DFT-LDA predicts that LaBiAl2O6 [R32] has a volume of 10.6 Å³/atom. DFT (PBE) predicts that Al2SbAs [P-4m2] has a bulk modulus B of 57 GPa.